Arsenic incorporated on the tin sublattice (AsSn) in Ti5Sn3 (P63/mcm, #193) (8.33% As-doped) was studied in DFT (r2SCAN), where its unit-cell edge length a equals 8.008 angstrom, its c-axis length equals 5.410 angstrom, its ⟨d⟩ from the doped site to its 11 NNs equals 2.817 angstrom and its relative change in mean atomic volume equals -1.349 %.
Within HISS, beryllium incorporated on the gold sublattice (BeAu) in L12-ordered Au3Cu (1 in every 24 substituted) is found to have a density of electronic states g(E) within roughly 0.4 eV on either side of the Fermi level of 0.240 states/eV per atom.
A (010) slab of Mn5Fe (roughly 11 angstroms thick) was studied in DFT (PBEsol) (remark: doubtful), where its density of electronic states g(E) within roughly 0.2 eV on either side of the Fermi level equals 1.528 states/eV per atom, its spin polarisation near the Fermi level equals 2.28 % and its maximum site-projected spin moment equals 1.884 Bohr magnetons.
Magnesium incorporated on the gallium sublattice (MgGa) in InGaAl2O6 (R3m, #160) (1 in every 4 substituted) was studied in hybrid DFT (HSE06), where its calculated largest spacing between adjacent energy levels near the Fermi level equals 2.503 eV, its calculated highest occupied to lowest unoccupied eigenvalue gap equals 1.444 eV, its net spin magnetic moment per cell equals 1 Bohr magnetons and its maximum site-projected spin moment equals 0.716 Bohr magnetons.
a Pd2Bi(10-10) slab (P-62m, #189) (d_slab = 6.7 Å) was studied in DFT (r2SCAN), where its density of electronic states g(E) within roughly 0.2 eV on either side of the Fermi level equals 0.530 states/eV per atom.
Within HISS+SOC, a TaRu3Al2(1 1 0) slab (P4/mmm, #123) (d_slab = 4.3 Å) (remark: doubtful: it includes the strain energy of another functional's geometry) is found to have a γ_surf of 3.04 J m-2.
Within DFT (r2SCAN), sodium incorporated on the platinum sublattice (NaPt) (site 3 of 3) in tetragonal Pt3Al (P4/mbm, #127) (4.17% Na-doped) is found to have a density of electronic states g(E) within roughly 0.4 eV on either side of the Fermi level of 0.465 states/eV per atom.
an YWN2(0 0 1) slab (Pnma, #62) (d_slab = 15.6 Å) was studied in vdW-DF (remark: doubtful: it includes the strain energy of another functional's geometry), where its γ_surf equals 2.20 J m-2.